Simulation summary

| formula | symmetry | theory | result |
|---|---|---|---|
| RhFeSr$_2$O$_6$ | Fm$\bar{3}$m, No. 225 | r2SCAN meta-GGA | mean Fe spin moment together with the spin it induces in its surroundings 6.9 μB |
| Ti3Mn | P4/mmm | r2SCAN meta-GGA | magnetic moment per atom 0.0 Bohr magnetons per atom |
| Y$_5$AsSe$_5$ | C2/m, No. 12 | r2SCAN+rVV10 | mean atomic volume 26 Å3/atom |
| Zn$_4$Cu | Cm, No. 8 | r2SCAN meta-GGA | energy width ΔE of the hyperbolic window 0.00 eV; average interband dielectric loss factor ε″ over the 800–2500 nm band 35 |